Calculated properties

formula & symmetry & case & method & remark & result \\
\hline
MnP-type zirconium monotelluride(110) surface & - & 10.0 Å thick film & HSE06 & - & calculated band gap 0.0 eV \\
MgTiZn(001) surface & P4/nmm & 10.3 Å thick film & PBEsol & - & D(E) averaged from about 0.2 eV below to about 0.2 eV above EF 0.588 states/eV per atom \\
Nb3S4 & P-3m1 & 2D sheet, 2 layers thick & rVV10 & - & work function φ 5.8 eV \\
Ta6WMo5 & Immm & - & rev-vdW-DF2 & doubtful: it includes the strain energy of another functional's geometry & E_form -0.2 eV atom⁻¹ \\
Pb2HfNbO6 & I4mm & neutral Nb-on-Pb antisite, 30-atom cell & MVS & - & D(E) averaged from about 0.4 eV below to about 0.4 eV above EF 0.292 states/eV per atom \\
HfRh2Cu & P4/mmm & neutral oxygen interstitial defect, 32 atoms/cell & r²SCAN & - & maximum host-atom displacement Δr_max 0.245 Å \\
Y3ScRh4Te4 & P-43m & - & MACE-MPA-0+D3(BJ) (machine-learned potential) & - & volume 22 A^3/atom \\
SrHfO3 (strontium hafnate) & Cmcm & scandium incorporated on the strontium sublattice (8-fold site), 1 of 8 replaced & r²SCAN & - & total magnetic moment per cell 1 Bohr magnetons; largest local spin magnetic moment μ_spin 0.596 Bohr magnetons \\